Calculated properties

- reaction Ti(CH3)2Cp2* + H* → Ti(CH3)2(Cp)* + CpH* on Al-terminated Al3Ti(110): harmonic transition-state theory on optB88-vdW//rev-vdW-DF2 (remark: the same calculation in rev-vdW-DF2 missed its lab check on barriers; only an estimate, as no saddle converged) log10 k_fwd (s⁻¹ per site, unit coverages) at 200 °C -6.5, log10 k_fwd (s⁻¹ per site, unit coverages) at 300 °C -3.0, log10 k_fwd (s⁻¹ per site, unit coverages) at 400 °C -0.5, log10 k_b (s⁻¹ per site, unit coverages) at 300 °C -3.8
- third transition state for Si–N bond breaking in aqueous silicon nitride etching by H2O with the aid of H3PO4 (cluster model Si(NHSiH3)2F-NHSiH3), 3 further explicit waters, etchant at 1 mol/L, associative path; at this point: H transfer: B3LYP-D4/C-PCM internuclear distance of the scissile Si–N bond to the leaving group 1.800 Å, magnitude of the imaginary vibrational frequency 910 1/cm
- OH/NH-covered β-Si3N4(0001), with 6.0 OH nm⁻² and 6.0 NH nm⁻², reaction OH* + AcOH → OAc* + H2O (AcOH = acetic acid), A = 1.50 nm², P = 10 Pa: transition-state theory on rev-vdW-DF2//r²SCAN+rVV10 (remark: this method missed its lab check on sticking probabilities; the slab has a lower form) lg(r_net / s⁻¹) per site, competing pathways excluded, T = 150 °C -12.2, lg(r_net / s⁻¹) per site, competing pathways excluded, T = 250 °C -10.0, lg(r_net / s⁻¹) per site, competing pathways excluded, T = 350 °C -8.5, lg(r_net / s⁻¹) per site, competing pathways excluded, T = 450 °C -7.5
- amorphous InGaZnO4, Zn atom (neighbours O at 1.92, 1.97 and 1.98 Å; H at 1.65 and 1.75 Å; nearest metal Zn at 2.95 Å; 1.65 Å from the defect) at an O vacancy holding two H (charge +1; as two H on metals; the missing O was bonded to 3 In and 1 Zn; nearest metals Zn at 1.7 Å, In at 2.3 Å, In at 2.3 Å, In at 2.5 Å and Zn at 3.0 Å): LAK on r²SCAN geometries (remark: a learned potential made the glass; the structure isn't a minimum in HSE06; the isotropic part lacks core polarization; this form is never the stable one in HSE06) ⁶⁷Zn isotropic hyperfine parameter A_iso -67.7 MHz, ⁶⁷Zn hyperfine coupling A_xx (smallest-magnitude principal value) -55.1 MHz, ⁶⁷Zn HFC tensor principal value of intermediate magnitude -60.9 MHz, largest-magnitude ⁶⁷Zn A-tensor principal component -87.2 MHz
- α-cristobalite SiO2(101) at a single-silanol coverage of 4.9 groups/nm², etch step (*O)3HfF + HCl(g) → (*O)2HfClF···*OH (HCl adding across the Hf-O back bond; Hf in place of the reacting Si atom), simulation cell of 1.63 nm²: transition-state theory on rev-vdW-DF2//r²SCAN+rVV10 (remark: r2SCAN+rVV10 missed its lab check on barriers) log10 of the reaction rate per free site in s⁻¹ from the gas phase at 1 Torr and 250 °C 4.2, log10 of the reaction rate per free site in s⁻¹ from the gas phase at 1 Torr and 600 °C 3.5
- zinc blende boron nitride, (C_B + H_i) complex, lowest-energy configuration for each charge state: DD-r²SCAN (remark: not checked against measurements) P_min (q = -2, E_F at VBM), lowest principal value of the elastic dipole tensor P_ij (P > 0 for expansion) 7.0 eV, second-largest principal value of the elastic dipole tensor P_ij at q = -2 with the Fermi level at the valence band edge (positive sign for expansion) 27.0 eV, largest principal value of the elastic dipole tensor in charge state -2 with the Fermi level at the VBM (positive for lattice expansion) 48.7 eV
- gas-phase dissociative electron attachment e⁻ + Si(CH2Ph)F3 → Si(CH2Ph)F2⁻ + F: B2GP-PLYP-D3(BJ)//ωB97X-D3(BJ) (remark: not checked against measurements) thermodynamic energy threshold E_thr at 0 K 5.09 eV
- HBr adsorbed on Si(110), with one H on each top Si atom, coverage 0.80 per nm², intact: rev-vdW-DF2//r²SCAN+rVV10 (remark: not checked against measurements) ΔE_ads (negative means binding) -0.15 eV
- gaseous MgBr(OH), name: bromo(hydroxo)magnesium: binary-encounter-Bethe (BEB) theory on Hartree-Fock orbitals with an ωB97M-V threshold (remark: not checked against measurements) electron-impact TICS at 100 eV 8.01 Å², electron-impact TICS at 200 eV 6.14 Å², electron-impact TICS at 500 eV 3.52 Å², electron-impact TICS at 1000 eV 2.11 Å²
- HCl + bare rutile GeO2(110) system, coverage 0.93 per nm², reacted: split into Cl (on Ge) and H (on O), 1 Cl-H bond opened: r²SCAN+rVV10 d_min(Cl_ads-Ge_surf) 2.23 Å, d_min(H_ads-O_surf) 0.98 Å, shortest donor-H-to-acceptor distance in O-H···Cl hydrogen bonds from the surface 2.22 Å
- C (carbon) (space group Fd-3m), point defect F_i, q = +1: r2SCAN meta-GGA F–C interatomic distance (2 closest C neighbours) 1.34 Å, fluorine–carbon separation for the 3rd to 4th closest neighbouring carbon atoms 1.91 Å
- monoclinic gallium oxide, point defect Na_i: DD-RSH-CAM Na–O nearest-neighbour bond length for charge +1 1.95 Å
- reaction NH3* + I* → NH2* + HI* on Si-terminated ZrSi2(021) (axes c < a < b): r²SCAN+rVV10//rev-vdW-DF2 (remark: the same calculation in rev-vdW-DF2 missed its lab check) E_a relative to separately adsorbed reactants 1.49 eV
- amorphous In-Ga-Zn-O (In:Ga:Zn = 2:1:1), Ga atom (bonded to 4 O at 1.82 to 1.87 Å), undefected host, quenched structure no. 2: HSE06 on r²SCAN geometries (remark: such values missed their lab check; a learned potential made the glass) quadrupole interaction constant C_Q of the ⁷¹Ga nucleus -12.4 MHz
- wurtzite GaN (space group P63mc), As on N's site, charge +1, spin 1/2, about C1 symmetry, nucleus: Ga with 3 N at 1.92 to 1.93 Å and 1 As at 2.28 Å, 2.28 Å from the atom with the most spin: PBEsol on HSE06 geometries ⁶⁹Ga quadrupolar coupling constant C_Q 12.7 MHz, spin-up minus spin-down electron count in the atom's Voronoi cell 0.006 electrons
- wurtzite Al0.83Sc0.17N with In on 2.08% of the cation sites, stress-free, one quasi-random Al39Sc8InN48 cell: r2SCAN meta-GGA (remark: the same calculation in r2SCAN+rVV10 missed its lab check) ε_xx^∞ (x ⊥ c) 4.63, high-frequency relative permittivity ε_∞ along c 4.84
- pristine Ru(0001), reaction C2H5O* + H2O → EtOH + OH* at a full inhibitor layer of ethanol (bound by EtOH → C2H5O* + ½ H2; 5.7 per nm²), A = 1.57 nm², P = 10 Pa: transition-state theory on rev-vdW-DF2//r²SCAN+rVV10 (remark: r2SCAN+rVV10 missed its lab check on layers' densities and losses; a barrierless path may exist) lg(k_rev/s⁻¹), T = 250 °C 13.0, log10 of the reaction probability per surface collision at 250 °C -2.4
- cluster of 5 Pd atoms on Cu(111), minimum-energy configuration found, non-reacted with the surface: r²SCAN+rVV10 (remark: this method missed its lab check; this method wrongly makes the bulk metal magnetic) formation energy per atom relative to the bulk metal 0.45 eV
- HfCl3(OH2)⁺ + Cl + 2e⁻ channel in electron ionization of gaseous HfCl4(OH2): r²SCAN-D4//ωB97X-D3(BJ) (remark: not checked against measurements) thermodynamic energy threshold E_thr at 0 K 11.23 eV
- gaseous In(iPr-fmd)2, name: bis(N,N'-diisopropylformamidinato)indium: ωB97X-D3(BJ) Hirshfeld charge on In 0.39 e, Hirshfeld charge on each N,N'-diisopropylformamidinato ligand -0.20 e, Hirshfeld spin population on the In atom 0.71, Hirshfeld spin population on each N,N'-diisopropylformamidinato ligand 0.14
- HCN on a NiSi(010) surface terminated by both Ni and Si atoms (indexed with b < a < c): RPBE//rev-vdW-DF2 (remark: the same calculation in rev-vdW-DF2 missed its lab check) binding energy to the surface (negative if bound) -1.19 eV, energy of formation from CH4(g), NH3(g) and H2(g) 2.01 eV
- 4H-SiC (space group P6₃mc) in which Sb replaces 6.25% of the Si atoms (3.0×10²¹ cm⁻³), charge-neutral periodic doping, quasicubic site bonded to 4 carbon atoms, cell fixed to the undoped r2SCAN lattice, dopant site symmetry 3m, no spin-orbit interaction: r2SCAN meta-GGA (remark: the same calculation in HSE06 missed its lab check; another form is close in energy, and other methods may prefer it) m*_e,opt of the undoped host in the RBA at matched carrier density 0.509 m₀, unscreened intraband plasma energy ħω_p of the dopant-free host with the Fermi level rigidly shifted to the same electron density 2.86 eV
- nitrogen solute at the Σ3[1-10](111) symmetrical tilt grain boundary in body-centered cubic tungsten, solute concentration at the boundary of 1 atom/0.70 nm²: GGA-PBEsol (remark: only its sign in r2SCAN was checked against measurements) effect of solute on work of separation, per solute atom, Rice-Wang (positive = cohesion-enhancing, negative = embrittling), ground-state solute site on either fracture surface 0.24 eV
- gaseous NbF2⁺, triplet, cation of: niobium difluoride: ωB97X-D3(BJ) Hirshfeld charge on Nb 1.36 e, Hirshfeld partial charge on each fluorine atom -0.18 e, Hirshfeld spin population on the Nb atom 1.99, Hirshfeld spin population per F atom 0.01
- amorphous In-Ga-Zn-O (In:Ga:Zn = 5:1:6), In atom (with a share of the trapped electrons; neighbours O at 2.09, 2.12, 2.19 and 2.25 Å; nearest metal Zn at 3.02 Å; 2.27 Å from the defect) at an O vacancy (charge 0; the missing O was bonded to 2 In and 2 Zn; nearest metals Zn at 2.1 Å, In at 2.3 Å, Zn at 2.3 Å, In at 2.5 Å and Zn at 2.9 Å): r2SCAN meta-GGA (remark: not checked against measurements; a learned potential made the glass; it may ionize in a larger cell; with the core hole its sign may differ) initial-state ΔBE(In 1s) vs. the In mean in the defect-free film 0.53 eV, initial-state In 1s core-level binding energy shift relative to the same atom in the defect-free structure 0.36 eV
- decomposition of surface-bound Ta(C2H4)Cl4 to surface-bound TaCl4 and C2H4 on aluminum-terminated Al3Ta(110): harmonic transition-state theory on RPBE//rev-vdW-DF2 log10 k_fwd (s⁻¹) at 200 °C 7.4, log10 k_fwd (s⁻¹) at 300 °C 8.5, log10 k_fwd (s⁻¹) at 400 °C 9.3
- AlN (aluminum nitride) (space group P6_3mc), ordered alloy with Be on 1 of 8 Al sites, wurtzite, charge-neutral Al7BeN8 supercell, space group P3m1, uniaxial tension along [0001], other stress components relaxed: RPBE (remark: not checked against measurements; earlier instabilities weren't tested) solute-induced relative change in the host's ideal strength in tension -22.6 %
- polar o-ZrO2 with 6.25% of the cations replaced by Sb and 1.56% of the O sites left vacant as compensation, no applied stress, random alloy modelled by one Zr30Sb2O63 SQS, single-domain, axis convention: 1 the longest axis, 3 parallel to P on the fluorite-referenced branch: HSE06 hybrid DFT (remark: not checked against measurements) piezoelectric modulus e33 -1.14 C m⁻², piezoelectric modulus e31 -1.84 C m⁻², piezoelectric modulus e32 -1.56 C m⁻², piezoelectric modulus e15 -0.36 C m⁻², piezoelectric modulus e24 0.61 C m⁻²
- first transition state in the aqueous cleavage of the B-O bond of B(OH)2-OSi(OH)3 (a cluster model of borosilicate glass) by acetic acid, 3 further explicit waters, etchant at 1 mol/L, associative path; at this point: B-O forms and H transfer: ωB97M-V/SMD//B3LYP-D4 bond order (Wiberg) of the B–O linkage to the departing fragment 0.80, IAO charge on the central B atom 0.89 e, q_IAO(leaving O) -0.90 e, B-O Wiberg bond order (forming bond) 0.49
- surface reaction TaCl5(ads) + SiH3(ads) → TaCl4(ads) + SiH3Cl(ads) on Si-terminated TaSi2(10-12): harmonic transition-state theory on r²SCAN+rVV10//rev-vdW-DF2 (remark: the same calculation in rev-vdW-DF2 missed its lab check on barriers; the barrier may be far too high, as the path may not begin at the reactant's lowest pose; further bonds break past the saddle) log10 k_fwd (s⁻¹ per site, unit coverages) at 200 °C 1.8, log10 k_fwd (s⁻¹ per site, unit coverages) at 300 °C 3.8, log10 k_fwd (s⁻¹ per site, unit coverages) at 400 °C 5.2, log10 k_b (s⁻¹ per site, unit coverages) at 300 °C 3.8
- W_Sc defect 2.6 Å beneath the Al/Sc-terminated (111) surface of Al3Sc: rev-vdW-DF2 W height above the topmost atoms of the clean surface -2.81 Å, off-center displacement of W 0.22 Å, minimum W–Al interatomic distance 2.70 Å, net Bader charge of W -2.14 e, greatest distance moved by a host atom 0.15 Å
- one W atom on a free-standing trigonal-prismatic (1H) WS2 monolayer lacking one S atom in the upper face and the S atom directly beneath it, adatom at its adsorption site, supercell with 79 sheet atoms: HSE06+rVV10 on r²SCAN+rVV10 geometries highest occupied molecular orbital (HOMO) energy with respect to the vacuum on the atom's side of the sheet -5.27 eV, LUMO energy relative to the vacuum level on the atom's side -4.06 eV